Within rVV10, C₁₈H₁₉I₂FeN₆O₃S₂ (space group #9) (remark: without LO-TO splitting) is found to have a maximum zone-center phonon frequency (no LO-TO splitting) of 3486 cm^-1.
Within MACE-MPA-0 (machine-learned potential), Ta₂HfGe₃C₆ (space group #156) (remark: without LO-TO splitting) is found to have a maximum zone-center phonon frequency (no LO-TO splitting) of 596 cm^-1.